Simulation summary

crystal & case & method & remark & longest intra-adsorbate I-Si bond length [Å] & d(Si–H) in the adsorbate [Å] \\
\hline
SiH$_{2}$I$_{2}$ adsorbed on the CH$_{3}$-precovered, Si-terminated C54-TiSi$_{2}$(111) surface (10.3 CH$_{3}$/nm²) & surface cell area 1.36 nm² & rev-vdW-DF2 & the surface itself rearranges; the layer rearranges into a lower form than its reference; the layer has a lower arrangement that the search missed; may include a further rebuilding of the surface & 2.46 & 1.49 \\